Calculated properties

crystal & symmetry & functional & remark & avg. Fermi velocity v$_{F}$ [10⁵ m/s] \\
\hline
Ag$_{3}$Sn & No. 221 & PBE & doubtful & 11.76 \\